Ti₂TaNb₃ (P-1), (100)-oriented surface, 10.4 Å thick layer; DFT-PBEsol; D(E) averaged from about 0.2 eV below to about 0.2 eV above EF 1.415 states/eV per atom
WRh₃Al₂ (P4/mmm), (101)-oriented surface, 11.0 Å thick layer; vdW-DF-cx; D(E) averaged from about 0.2 eV below to about 0.2 eV above EF 0.478 states/eV per atom
Ta2CrS5Se (Cm); HISS; D(E) averaged from about 0.2 eV below to about 0.2 eV above EF 0.212 states/eV per atom; spin polarisation of the electronic states near the Fermi level -100 %; maximum spin magnetic moment on a single atom 2.816 Bohr magnetons
Co2Ge3 (C2/c), (010) surface, 9.9 Å film; r²SCAN+rVV10; D(E) averaged from about 0.2 eV below to about 0.2 eV above EF 0.430 states/eV per atom
Ca2Mg3Y (P4/mmm), (110) surface, 5.4 Å film; DFT-PBEsol (remark: doubtful); D(E) averaged from about 0.2 eV below to about 0.2 eV above EF 1.069 states/eV per atom
MnCoPt₂Ni₂ (P2/m), (001)-oriented surface, 6.3 Å thick layer; DFT-HSE06; D(E) averaged from about 0.2 eV below to about 0.2 eV above EF 0.263 states/eV per atom; spin polarisation of the electronic states near the Fermi level -14.06 %; maximum spin magnetic moment on a single atom 3.999 Bohr magnetons
GaSb (gallium antimonide) (R-3m); DFT-PBEsol; D(E) averaged from about 0.2 eV below to about 0.2 eV above EF 0.046 states/eV per atom
MnPd₃Ga₂ (P4/mmm), (110)-oriented surface, 8.9 Å thick layer; DFT-r2SCAN; D(E) averaged from about 0.2 eV below to about 0.2 eV above EF 0.475 states/eV per atom; spin polarisation of the electronic states near the Fermi level -2.42 %; maximum spin magnetic moment on a single atom 4.396 Bohr magnetons
Pt2PdIn4, (10-11) film, about 7 Å thick (on the ordered crystal's own axes), with Mg for the outermost In; DFT-PBEsol (remark: doubtful); D(E) averaged from about 0.2 eV below to about 0.2 eV above EF 0.405 states/eV per atom
Nb₄Ru₅Ir (P-1), (100)-oriented surface, 8.9 Å thick layer; DFT-HSE06; D(E) averaged from about 0.2 eV below to about 0.2 eV above EF 0.453 states/eV per atom
Pt2AuAg8 (C2/m), (001) surface, 12.2 Å film; DFT-HSE06; D(E) averaged from about 0.2 eV below to about 0.2 eV above EF 0.255 states/eV per atom
BaZnAl3, (100) film, about 13 Å thick, with Ga for the outermost Zn; DFT-HSE06; D(E) averaged from about 0.2 eV below to about 0.2 eV above EF 0.342 states/eV per atom
RuNi4Al5 (C2/m), (100) surface, 11.8 Å film; HSE12s; D(E) averaged from about 0.2 eV below to about 0.2 eV above EF 0.298 states/eV per atom
Ga₇Al₃ (C2/m), (100)-oriented surface, 22.2 Å thick layer; SOGGA (remark: doubtful); D(E) averaged from about 0.2 eV below to about 0.2 eV above EF 0.361 states/eV per atom
TiTa₂Ge₂ (P4/mbm), (100)-oriented surface, 6.7 Å thick layer; r²SCAN+SOC; D(E) averaged from about 0.2 eV below to about 0.2 eV above EF 0.955 states/eV per atom
Ca₂MgPd₂ (Immm), (100)-oriented surface, 10.8 Å thick layer; DFT-PBEsol; D(E) averaged from about 0.2 eV below to about 0.2 eV above EF 0.487 states/eV per atom